| crystal | case | functional | remark | calculated mean energy of the lowest impurity band in the gap (above the valence band edge) [eV] | calculated bottom of the lowest impurity band in the gap (above the valence band edge) [eV] | calculated top of the lowest impurity band in the gap (above the valence band edge) [eV] | filling of the lowest impurity band in the gap [%] | share on Se of the lowest impurity band in the gap [%] | share on Se's neighbors of the lowest impurity band in the gap [%] |
|---|---|---|---|---|---|---|---|---|---|
| Ia-3 In2O3 containing 1.9×10²¹ Se atoms/cm³ in place of 4.17% of the O atoms | non-SOC calculation, ordered array of neutral impurities, host at its undoped r2SCAN lattice constants | TASK on r²SCAN geometries | not checked against measurements | 0.21 | 0.14 | 0.27 | 100 | 26 | 8 |